According to r²SCAN ΔSCF on r²SCAN+rVV10 geometries, a C atom (bonded to N and 3 C; one of 2 alike) of intact adsorbed SiH2(NHtBu)2 on bare α-Al2O3(0001) (coverage 0.73 per nm²) (remark: not checked against measurements; partly dissociated, with a bond stretched by over 18%; a bond of the surface opens) has a core-level C 1s binding-energy shift (relative to C bonded to N and 3 C in gaseous SiH2(NHtBu)2) of -0.27 eV, an initial-state part of the C 1s shift (relative to C bonded to N and 3 C in gaseous SiH2(NHtBu)2) of 0.52 eV and a final-state (screening) part of the C 1s shift (relative to C bonded to N and 3 C in gaseous SiH2(NHtBu)2) of -0.79 eV.